First-principles data

PbSiGe2 in P-4m2, tetragonal / PET-MAD-S 1.6 (machine-learned potential) / lowest optical phonon at the zone centre (negative if imaginary): 59.79 cm⁻¹
1T-titanium(IV) telluride, in the unit cell of ZrTe2 / LDA / lowest optical phonon at the zone centre (negative if imaginary): 96.80 cm⁻¹